Calculated properties

Calculations on a surface Ru atom (bonded to H and 9 Ru, and to Si of the adsorbate; 1.2 Å below the adsorbate-free surface's top heavy atom) beside intact adsorbed SiH2 on Ru(0001) surface with a 1/4 ML p(2×2) oxygen adlayer in hcp hollow sites (at a coverage of 0.99/nm²) with r2SCAN+rVV10 (remark: a bond of the surface opens) yield a Ru-H bond distance of 1.71 Å, a minimum Ru–Ru bond length of 2.60 Å, a longest Ru-Ru bond distance of 2.72 Å and a surface–adsorbate Ru–Si bond length of 2.51 Å.